First-principles data

RbGa4O(OH)3F8 (Cm)
functional: r2SCAN
magnetic moment per atom: 0.00 μB/atom

Mn4Fe4Si7 (I4/mmm)
functional: r2SCAN
magnetic moment per atom: 1.16 μB/atom